DFT results

[PBEsol] TlLaTe2 (space group R3m, rhombohedral): bulk modulus = 32 GPa
[PBEsol] BaSrH3I (space group C2/m, monoclinic): formation energy = -0.97 eV/atom
[r²SCAN] PbSn2ZnS4 (space group Cm), +3% biaxial strain in the (100) plane: lowest optical phonon at the zone centre (negative if imaginary) = 41.96 cm⁻¹, mean electronic relative permittivity = 8.467, long-wavelength refractive index (mean over directions) = 2.910
[HSE06] BaTiN2 (space group I-42d, tetragonal), at 5 gigapascals: calculated smallest direct gap = 2.822 eV
[TASK] ZnBeSi2As4 (space group I-4, tetragonal) (remark: doubtful): electron effective mass = 0.31 m_e
[AM05] Cs2SbOF5 (space group I4mm, tetragonal): calculated band gap = 3.31 eV
[HSE12] MoSi2-type Au2Al: volume = 16.4 Å³/atom
[HSE03+SOC] RuCu2Al3 (space group P-3m1, trigonal): volume = 13.2 Å³/atom
[PET-MAD-S 1.6 (machine-learned potential)] Ga4AlN2As3 (space group R3m, rhombohedral): volume = 17.9 Å³/atom
[HSE06] Ag3CuCl4 (space group I-42m, tetragonal): formation energy = -0.62 eV/atom
[rSCAN] VAu (space group P4/nmm), at 4 GPa: density of states within about 0.2 eV of the Fermi level = 0.577 states/eV per atom, mean Fermi velocity = 3.897 10⁵ m/s, spin polarisation near the Fermi level = 25.66 %, largest spin moment on one atom = 0.863 μB
[MACE-MPA-0 (machine-learned potential)] HfNbMo3 (space group R3m, rhombohedral): shear modulus (Hill average) = 76.77 GPa, Young's modulus (Hill average) = 208.4 GPa, elastic constant C11 = 335.9 GPa, elastic constant C12 = 186.3 GPa, elastic constant C13 = 202.9 GPa, elastic constant C33 = 339.1 GPa
[PBEsol] HfNi2P2 (space group I4/mmm, tetragonal): bulk modulus = 199 GPa
[r²SCAN] LaPd4Zn (space group F-43m, cubic): calculated band gap = 0.00 eV
[PET-OMAD-S (machine-learned potential)] BaSrAuBi (space group F-43m, cubic): bulk modulus = 36 GPa
[TASK] cubic perovskite BaNbO3 (space group Pm-3m): reflectance at 589 nm = 77.95 %, refractive index at 589 nm = 0.122, extinction coefficient at 589 nm = 0.979, refractive index at 193 nm = 2.366, extinction coefficient at 193 nm = 1.291
[r²SCAN] B3N2P (space group Imm2), +2.4% biaxial strain in the (100) plane: lowest optical phonon at the zone centre (negative if imaginary) = 386.7 cm⁻¹
[PET-OMAD-S+D3(BJ) (machine-learned potential)] AlGa4N5 (space group I4/m, tetragonal): lowest optical phonon at the zone centre (negative if imaginary) = 179.4 cm⁻¹
[r²SCAN] Gd3GaC (space group Pm-3m) (remark: without LO-TO splitting): highest zone-center phonon = 276 cm-1
[MACE-MPA-0 (machine-learned potential)] InGa3NP2As (space group Pmm2, orthorhombic), ε_biax = +1.5% in the (001) plane: volume = 20.3 Å³/atom
[PBEsol] Mg4NbS4O (space group Cm, monoclinic): density of states within about 0.4 eV of the Fermi level = 0.437 states/eV per atom, highest zone-centre vibration of the computed cell = 390.1 cm⁻¹
[r²SCAN] CoNi5 (space group Cmmm, orthorhombic): lowest optical phonon at the zone centre (negative if imaginary) = 189.0 cm⁻¹
[HSE06] Cd3Hg2Zn3S8 (space group P3m1, trigonal), at 1.5 gigapascals: calculated smallest direct gap = 1.638 eV
[PET-OMat-S (machine-learned potential)] Ca2Zn (space group I4/mcm, tetragonal) (remark: doubtful: it relaxed to a cell whose proportions differ from the given one's by over 8%): highest zone-centre vibration of the computed cell = 194.0 cm⁻¹
[OFR2] Na2PbCdCl6 (space group R3, rhombohedral): electron effective mass = 0.87 m_e
[PBEsol] InGa2AsSb2 (space group P3m1, trigonal) (remark: without LO-TO splitting): highest zone-center phonon = 217 cm-1
[HSE06] C15 NbCr2 (space group Fd-3m, cubic), (001) biaxial strain, ε_∥ = +1.5%, ε_⊥ = 0: calculated band gap = 0.00 eV
[r²SCAN] InGa2Al2Sb5 (space group R3m, rhombohedral): lowest optical phonon at the zone centre (negative if imaginary) = 31.03 cm⁻¹, mean lattice thermal conductivity at 300 K = 17.05 W/(m K), lattice thermal conductivity across the c axis at 300 K = 19.96 W/(m K), lattice thermal conductivity along the c axis at 300 K = 11.21 W/(m K), mean lattice thermal conductivity at 300 K with a single isotope of each element = 17.32 W/(m K)
[SevenNet-l3i5 (machine-learned potential)] WZrTi2N4 (space group Pmm2, orthorhombic): lowest optical phonon at the zone centre (negative if imaginary) = 20.65 cm⁻¹
[DD-r2SCANH] CuAg3Si2Se6 (space group P1), at 1.5 GPa: calculated smallest direct gap = 1.990 eV
[HSE06] Bi2TlO4F (space group C2/m, monoclinic): calculated band gap = 2.64 eV
[r²SCAN] MgSnP2 (space group I-42d, tetragonal), under uniaxial strain of +3.6% in the [110] direction (remark: without LO-TO splitting): highest zone-center phonon = 354 cm-1